Simulation summary

[r2SCAN+rVV10] CsMn2SbS (space group I4mm, #107): maximum altermagnetic spin splitting = 0.71 eV, mean altermagnetic band splitting = 0.296 eV, stabilization energy of the best altermagnetic state over the best non-altermagnetic state = 1.0 meV per magnetic atom
[r2SCAN] Eu(OH)Br2 (space group Pmmn) (remark: the magnetic order is undecided): total magnetic moment per atom = 1.2 μB/atom
[r2SCAN+U] Co3Fe2O8 (space group R-3m, #166): V/N = 10 Å^3/atom
[r2SCAN] shandite Ni3Sn2S2: calculated density = 6.95 g/cc, energy relative to competing phases = 0 meV per atom, energy of cohesion = 4.16 eV per atom, DOS at EF = 0.40 per eV per atom [experimental value: density 6.97 g/cm³ (rhombohedral, calculated from X-ray cell)]
[r2SCAN] TlSb4F13 (space group I-4, #82): total magnetic moment per atom = 0.0 μB/atom
[r2SCAN] Y2HfWO8 (space group C2, #5): total magnetic moment per atom = 0.0 μB/atom
[r2SCAN] WCoP (space group P-62m, #189): calculated density = 12.63 g/cc, energy relative to competing phases = 5 meV per atom, energy of cohesion = 5.72 eV per atom, DOS at EF = 0.64 per eV per atom
[r2SCAN+U] Cs2CrCl4 (space group C2/c, #15): V/N = 33 Å^3/atom
[HSE06] merwinite (Ca3MgSi2O8): formation enthalpy = -3.1 eV per atom [experimental value: formation enthalpy -4537 kJ/mol (merwinite, 298 K)]
[mBJ] TlLuTe2 (space group P63/mmc): theoretical offset of the smallest direct gap above Eg from the modified Becke–Johnson (mBJ) potential = 1.21 eV
[r2SCAN] CsIr2P2 (space group I4/mmm, #139): transport spin polarization (negative if minority spins dominate) = 0.0 %
[r2SCAN] NaOs3O9 (space group P-3m1, #164): total magnetic moment per atom = 0.0 μB/atom
[r2SCAN] Lu2Cu2AgAl (space group Cmcm, #63), nonmagnetic calculation: formation enthalpy = -0.3 eV per atom
[r2SCAN] PdCuSn (space group P63/mmc, #194): bulk elastic modulus = 129 GPa
[r2SCAN] CaEuRu4P4 (space group P4/mmm, #123): theoretical energy gap = 0.0 eV
[r2SCAN] EuSb2O4Br (space group P4/mmm, #123): theoretical energy gap = 0.0 eV
[PBE] RbBa2Br5 (space group I4/mcm): V/N = 38 Å^3/atom
[r2SCAN] Sm4N2S3 (space group C2/m, #12): calculated density = 5.86 g/cc, energy relative to competing phases = -30 meV per atom
[r2SCAN+U] CoF3 (space group Pnma, #62): calculated density = 3.91 g/cc [experimental value: CoF3 (phase not stated): density 3.88 g/cm³ (hexagonal crystals)]
[r2SCAN+U] MnRhO3 (space group R3, #146): energy relative to competing phases = 18 meV per atom
[r2SCAN] BaTi2Se4 (space group P-1, #2): calculated density = 4.91 g/cc, energy relative to competing phases = 29 meV per atom, energy of cohesion = 4.71 eV per atom, DOS at EF = 0.25 per eV per atom
[r2SCAN] CsNaTe (space group P4/nmm, #129): calculated density = 3.86 g/cc, energy relative to competing phases = -56 meV per atom, energy of cohesion = 2.58 eV per atom
[r2SCAN] La3ScO6 (space group R3, #146): total magnetic moment per atom = 0.0 μB/atom
[HSEsol] BaGa2GeS6 (space group P1): formation enthalpy = -1.1 eV per atom